DFT results

r2SCAN gives Ni7B in C2/m (remark: the magnetic order is undecided) a magnetic moment of 0.38 μ_B/atom.
r2SCAN predicts that Zn3CuMg in P3 has a magnetic moment of 0.00 μ_B/atom.
r2SCAN+U gives V2O3 in P2_1/c a magnetic moment of 0.00 μ_B/atom.
r2SCAN gives Mg7B in C2/m a magnetic moment of 0.00 μ_B/atom.
r2SCAN predicts that ZrLuO3F in Pc has a magnetic moment of 0.00 μ_B/atom.
r2SCAN predicts that In3Ti4B2 in P6_3/mmc has a magnetic moment of 0.00 μ_B/atom.
r2SCAN gives Y5N4 in R-3m (remark: the magnetic order is undecided) a magnetic moment of 0.09 μ_B/atom.
r2SCAN gives ZrZnBa2S5 in Pnma a magnetic moment of 0.00 μ_B/atom.
r2SCAN+rVV10 predicts that Cu2Ge2MoTe5 in P2/c has a magnetic moment of 0.00 μ_B/atom.
r2SCAN+U gives NiLu2O4 in Pbca a magnetic moment of 0.00 μ_B/atom.
r2SCAN+rVV10 predicts that In2SiTe5 in P2221 has a magnetic moment of 0.00 μ_B/atom.
r2SCAN predicts that Cu5Zr3 in C2/c (remark: the magnetic order is undecided) has a magnetic moment of 0.00 μ_B/atom.
r2SCAN+rVV10 predicts that FeGeS2 in C222 has a magnetic moment of 0.00 μ_B/atom.
r2SCAN+U gives Ti2YCaO6 in Pc a magnetic moment of 0.10 μ_B/atom.
r2SCAN predicts that IrCaO3F in P2_1/c has a magnetic moment of 0.00 μ_B/atom.
r2SCAN+rVV10 gives NbO4SeF in R3 a magnetic moment of 0.00 μ_B/atom.
r2SCAN+rVV10 gives HfAg2GeO5 in P2_1/c a magnetic moment of 0.00 μ_B/atom.
r2SCAN predicts that NiBa2As2 in Pbam has a magnetic moment of 0.00 μ_B/atom.
r2SCAN gives In2IrCo3Ti2 in P4/nmm a magnetic moment of 0.14 μ_B/atom.
r2SCAN predicts that Hf2C in Fd-3m has a magnetic moment of 0.00 μ_B/atom.
r2SCAN gives W6Co5Al2 in C2/m (remark: the magnetic order is undecided) a magnetic moment of 0.11 μ_B/atom.
r2SCAN+rVV10 predicts that SnGaInGe2Te in Pmma has a magnetic moment of 0.00 μ_B/atom.
r2SCAN gives ilmenite-type MnNiO3 a magnetic moment of 0.20 μ_B/atom. Measurements on it find a saturation moment per atom of 0.14 μB (ilmenite, approximate, per formula unit).
r2SCAN+rVV10 gives Th2COTe in I-4m2 a magnetic moment of 0.00 μ_B/atom.
r2SCAN+U gives MoFeO4 in Cmmm a magnetic moment of 0.00 μ_B/atom.
HSE06 gives Li3MgCO7P in P-1 a magnetic moment of 0.00 μ_B/atom.
r2SCAN gives Li2Nb3O3 in Pmma a magnetic moment of 0.00 μ_B/atom.
r2SCAN+U gives Ni6O7 in P-1 (remark: the magnetic order is undecided) a magnetic moment of 0.00 μ_B/atom.
r2SCAN predicts that AlVTi2 in P4/mmm has a magnetic moment of 0.49 μ_B/atom.
r2SCAN predicts that CoLaSi2 in R-3m has a magnetic moment of 0.00 μ_B/atom.
r2SCAN gives WAg2CaS4 in P1 a magnetic moment of 0.00 μ_B/atom.
r2SCAN+rVV10 gives TaScO3S in Pmmm a magnetic moment of 0.00 μ_B/atom.